DFT results

DFT-r2SCAN run on near-interface V_Ge in a SiO₂/Si₀.₇₅Ge₀.₂₅(110) stack (Si₀.₇₅Ge₀.₂₅ strained to the Si lattice), 8.7 Å from interface 1 on the Si₀.₇₅Ge₀.₂₅ side, at a site with 2 Ge and 2 Si nearest neighbours (remark: one site in one model; one charge is only metastable; the same calculation in HSE06 missed its lab check) finished: transition level above valence band of Si0.75Ge0.25 (+2/+1) = -0.46 eV, transition level above valence band of Si0.75Ge0.25 (+1/0) = -0.26 eV, transition level above valence band of Si0.75Ge0.25 (-1/-2) = 0.64 eV, transition level above valence band of Si0.75Ge0.25 (-2/-3) = 0.93 eV
DFT-r2SCAN run on interstitial germanium near the interface of a HfO₂/SiO₂ stack on Si₀.₇₅Ge₀.₂₅(001) strained to the Si lattice, 1.4 Å into the amorphous SiO2 from interface 4, the lower (001) face of Si0.75Ge0.25 against SiO2, bonded to 3 O at charge +2, bonded to 1 H + 1 O + 2 Si at charge 0 (remark: one site in one model; one charge is only metastable; its depth differs with its charge; the same calculation in HSE06 missed its lab check) finished: transition level above valence band of Si0.75Ge0.25 (+2/+1) = -0.22 eV